Computed values

TaAu3Zn2 (P4/mmm); r2SCAN; enthalpy of formation: -0.17 eV/atom
Cs2Pa3O8 (C2/m); r2SCAN; enthalpy of formation: -3.32 eV/atom
Ca2FeO3Br (P4/nmm); r2SCAN+U+rVV10; enthalpy of formation: -2.55 eV/atom
SrNi9P5 (P63/mmc); r2SCAN; enthalpy of formation: -0.70 eV/atom
TlRa2LaCu2O7 (Pmm2); r2SCAN; enthalpy of formation: -1.97 eV/atom
MnIn2Cl4 (Pbam); r2SCAN+U+rVV10; enthalpy of formation: -1.25 eV/atom
CsK5At6 (C2/m); r2SCAN+rVV10; enthalpy of formation: -1.50 eV/atom
La4AsS2 (Cmcm); r2SCAN+rVV10; enthalpy of formation: -1.86 eV/atom
BaCaLa2Ir (P4/mmm); r2SCAN; enthalpy of formation: -0.36 eV/atom
Mg5Si3 (P4/ncc); r2SCAN; enthalpy of formation: -0.06 eV/atom
Na2VBr2Cl2 (Cmmm); r2SCAN+U+rVV10; enthalpy of formation: -1.71 eV/atom
MgHg2Br6 (C2/m); r2SCAN+rVV10; enthalpy of formation: -0.89 eV/atom